First-principles data

* KBaFeF$_{6}$ in P312, no. 149: r2SCAN+U zz component of the K electric-field-gradient tensor in its principal axis system 2.88 ×10²¹ V/m², K-site field-gradient asymmetry parameter 0.00, magnitude of the K quadrupole coupling constant 4.20 MHz, highest nuclear quadrupole resonance frequency of potassium 2.10 MHz, zz component of the Ba electric-field-gradient tensor in its principal axis system 0.29 ×10²¹ V/m², Ba-site field-gradient asymmetry parameter 0.00
* La$_{2}$Pd$_{21}$Si$_{6}$ in Fm$\bar{3}$m, no. 225: r²SCAN 450 nm reflectance 47 %, 550 nm reflectance 56 %, 633 nm reflectance 59 %, 650 nm reflectance 58 %
* Mn$_{2}$CoSi in Pmmm, no. 47: r²SCAN shear modulus of elasticity 98.6 GPa, Young's modulus of elasticity 237 GPa, Poisson ratio 0.20, density 6.91 g cm⁻³, bulk modulus 130 GPa, universal anisotropy 1.0
* SrAg$_{2}$Sn$_{2}$ in P4/nmm, no. 129: r²SCAN unscreened free-carrier plasma energy ħω_p 5.30 eV, minimum unscreened plasma energy over polarizations 4.67 eV, first (lowest) plasmon energy 11.54 eV, localized surface plasmon resonance quality factor −ε$_{1}$/ε$_{2}$ at 633 nm 0.87, solar absorptance of an opaque sample 36 %, light transmittance τ$_{v}$ of a 10 nm layer 53 %
* Sc$_{3}$Mg$_{3}$Pt$_{2}$ in P$\bar{6}$2m, no. 189: r²SCAN PDOS(E$_{F}$) of scandium 3d orbitals per eV per atom of Sc 0.91, PDOS(E$_{F}$) of platinum 5d orbitals per eV per atom of Pt 0.12
* Ba$_{3}$PbUS$_{6}$ in R$\bar{3}$c, no. 167: r2SCAN+rVV10 mean net atomic charge of Ba from Bader analysis 1.50 e, mean net atomic charge of Pb from Bader analysis 1.03 e, mean net atomic charge of U from Bader analysis 2.06 e, mean net atomic charge of S from Bader analysis -1.26 e
* BaAu4Al4 in I4/m: r²SCAN shear modulus of elasticity 38.9 GPa, Young's modulus of elasticity 102 GPa, Poisson ratio 0.31, density 9.03 g cm⁻³, bulk modulus 89.4 GPa, universal anisotropy 0.96
* half-Heusler TiCoAs: r²SCAN mean net atomic charge of Ti from Bader analysis 1.42 e, mean net atomic charge of Co from Bader analysis -0.63 e, mean net atomic charge of As from Bader analysis -0.79 e